Calculated properties

At the HSE06 ΔSCF on r2SCAN geometries level, a zinc dopant on a gallium site next to a selenium dopant on an arsenic site (ZnGa–SeAs) in AsGa (charge 0, atom: As with 1 Zn at 2.42 Å and 3 Ga at 2.43 to 2.44 Å, 2.4 Å from the defect) (remark: such values missed their lab check; one k-point can split like atoms by about 0.3 eV) shows an As 3d XPS chemical shift relative to the defect-free host of -0.28 eV.
According to r2SCAN ΔSCF, an indium vacancy defect next to a tin dopant on an indium site (VIn–SnIn) in CuAu-type As2GaIn (In and Ga in alternate (001) planes (the real alloy is mostly random), charge -2, atom: As with 2 Ga at 2.49 to 2.50 Å and 1 Sn at 2.61 Å, 2.2 Å from the defect) (remark: such values missed their lab check; one k-point can split like atoms by about 0.3 eV) has an As 3d XPS chemical shift relative to the defect-free host of -0.52 eV, an initial-state contribution to the As 3d core-level shift relative to the perfect crystal of -0.48 eV and a final-state contribution to the As 3d core-level shift relative to the perfect crystal of -0.04 eV.
At the PBEsol ΔSCF on r2SCAN geometries level, a carbon dopant on an arsenic site next to an arsenic-on-boron antisite defect (CAs–AsB) in zinc-blende AsB (charge -1, atom: As with 1 C at 2.16 Å and 3 As at 2.45 to 2.47 Å, part of the defect) (remark: such values missed their lab check; one k-point can split like atoms by about 0.3 eV; less sure, as charge may have moved towards the hole) shows an As 3d XPS chemical shift relative to the defect-free host of -0.67 eV.
According to r2SCAN ΔSCF, an arsenic dopant on a germanium site next to an arsenic dopant on a germanium site (AsGe–AsGe) in tetragonal GeO2 (charge 0, atom: As with 6 O at 1.94 to 2.14 Å, part of the defect) (remark: such values missed their lab check) has an As 3d core-level binding energy shift relative to substitutional As on the Ge site in charge state +1 of -2.52 eV, an initial-state term of ΔE_B(As 3d) (reference: As on the Ge site, defect charge +1) of -2.77 eV and a final-state component of the As 3d CLS (vs. As_Ge with q = +1) of 0.25 eV.
At the PBEsol ΔSCF on r2SCAN geometries level, a carbon-on-silicon antisite defect next to an arsenic dopant on a silicon site (CSi–AsSi) in 4H-CSi (4H polytype, charge +1, on the Si site with 4 C at 1.88 to 1.89 Å, atom: As with 4 C at 1.92 to 1.98 Å, part of the defect) (remark: such values missed their lab check) shows an As 3d core-level binding energy shift relative to substitutional As on the Si site in charge state +1 of -0.03 eV.